First-principles data

| Compound | Symmetry | System | Theory | Remark | Result |
|---|---|---|---|---|---|
| PF<sub>3</sub>-covered Co/Si-terminated CoSi<sub>2</sub>(110) | - | 1.21 nm² of surface per periodic cell | optB88-vdW//rev-vdW-DF2 | not checked against measurements; at best metastable in rev-vdW-DF2; a forced packing, past saturation | ΔE<sub>ads</sub> per adsorbate (mean, 6.6 nm^-2, negative = exothermic) -0.69 eV |
| amorphous Al<sub>2</sub>O<sub>3</sub> surface bearing 7.2 OH groups per nm² | - | reaction O-H* + SnCl4 → O-SnCl3* + HCl, at a gas pressure of 10 Pa, in a 1.11 nm² simulation cell | transition-state theory on optB88-vdW//r2SCAN+rVV10 | r2SCAN+rVV10 missed its lab check on sticking probabilities; one patch of a glass that a learned potential made; other bonds change too; the adsorbed product is no minimum; the products lie above the transition state; the slab has a lower form | log10 of the site-normalised net rate (s⁻¹) at 150 °C, parallel reactions not considered 2.5; log10 of the site-normalised net rate (s⁻¹) at 250 °C, parallel reactions not considered 4.0; log10 of the site-normalised net rate (s⁻¹) at 350 °C, parallel reactions not considered 3.8; log10 of the site-normalised net rate (s⁻¹) at 450 °C, parallel reactions not considered 3.4 |
| dissociative electron capture by gaseous SnCl<sub>2</sub>I<sub>2</sub> to give SnClI<sub>2</sub> + Cl⁻ | - | - | PBE0-D3(BJ)//ωB97X-D3(BJ) | not checked against measurements | thermochemical reaction threshold ΔE(0 K) -0.16 eV |
| gas-phase dissociative ionization e⁻ + GeCl2(NEtMe) → GeCl(NEtMe)⁺ + Cl + 2 e⁻ | - | - | ωB97M-V//ωB97X-D3(BJ) | not checked against measurements | thermochemical reaction threshold ΔE(0 K) 10.19 eV |
| SnF<sub>4</sub>(001) surface | - | reaction Sn* + 4 F* + 3 HCl(g) → Sn vacancy + SnFCl3(g) + 3 HF(g) at a top Sn atom (originally bonded to 6 F), simulation cell with a 1.65 nm² cross-section parallel to the surface | ωB97M-V//r2SCAN+rVV10 | r2SCAN+rVV10 missed its lab check on which materials etch | overall reaction energy per atom removed 3.08 eV |
| gas-phase reaction Zr(MeCp)2Me(OMe) + NH3 → Zr(MeCp)Me(NH2)(OMe) + MeCpH | - | - | CCSD(T)//PBE0-D3(BJ) | not checked against measurements | ΔrH(298 K) 92.4 kJ mol⁻¹ |
| TiSi2 | Fddd | Li migration by the interstitial mechanism, axes a < b < c | RPBE on r2SCAN geometries | not checked against measurements | E<sub>m</sub> along [110] 0.39 eV; 3D migration barrier 0.61 eV; highest saddle-point energy along the Li diffusion path relative to bulk Li 2.78 eV |
| gas-phase dissociative ionization e⁻ + GeMe2(OH)2 → GeMe(OH)2⁺ + CH3 + 2 e⁻ | - | - | B2GP-PLYP-D3(BJ)//ωB97X-D3(BJ) | not checked against measurements | thermochemical reaction threshold ΔE(0 K) 10.28 eV |
| Ca-substituted m-phase HfO<sub>2</sub> (P21/c) with a Ca cation fraction of 3.12% and a compensating O-vacancy fraction of 1.56% | - | coherent with the (001) plane of the polar phase at -2% biaxial strain, in its own most stable orientation, one SQS supercell (Hf<sub>31</sub>CaO<sub>63</sub>) | HSE06 on r2SCAN+rVV10 geometries | not checked against measurements | ΔE vs. polar Pca21 film -47.1 meV per formula unit |
| CoSi | P2<sub>1</sub>3 | Fe<sub>Si</sub> | r2SCAN | not checked against measurements | relative formation energy of Fe (most stable site = 0) under extreme Co-rich conditions, at which a native defect forms at no energy cost 0.00 eV; relative formation energy of Fe (most stable site = 0) under extreme Si-rich conditions, at which a native defect forms at no energy cost 2.52 eV; formation energy relative to the most stable Fe site, at the midpoint of the chemical potential range 0.84 eV |
| amorphous In-Ga-Zn oxide (In:Ga:Zn = 3:1:1) | - | Ga atom (bonded to 4 O; 3.37 Å from the defect) at an O vacancy holding one H (charge -1; as H on metal; the missing O was bonded to 2 In and 2 Zn; nearest metals Zn at 2.0 Å, In at 2.3 Å, In at 2.4 Å, Ga at 2.5 Å and Zn at 2.6 Å) | r2SCAN | not checked against measurements; a learned potential made the glass; it may ionize in a larger cell; metals trap two of the electrons, and in HSE06 such forms are almost never as stable as charge +1; without the cell's charged background, about 0.2 eV higher per unit of positive charge; with the core hole its sign may differ | initial-state contribution to the Ga 1s binding energy shift from the average over Ga atoms in the defect-free film 0.04 eV; ΔE<sub>B</sub>(Ga 1s, initial state) with respect to the same site in the defect-free cell -0.05 eV |
| an isolated pair of neutral As and Ru atoms | - | lowest electronic state found, positive if the Ru end is positive | scalar-relativistic r2SCAN | - | μ(R = 0.3 Å) -3.27 D; μ(R = 0.35 Å) -0.71 D; μ(R = 0.4 Å) -0.31 D; μ(R = 0.45 Å) 1.56 D; μ(R = 0.5 Å) -1.26 D; μ(R = 0.6 Å) -2.42 D |